First-principles data

* Hf3Zr3O2 (space group C2), -1% biaxial strain in the (001) plane: SevenNet-l3i5 (machine-learned potential) cell volume per atom 17.7 Å^3/atom
* trigonal SnSi5 (space group P3m1, trigonal): GFN1-xTB (tight binding) cell volume per atom 23.4 Å^3/atom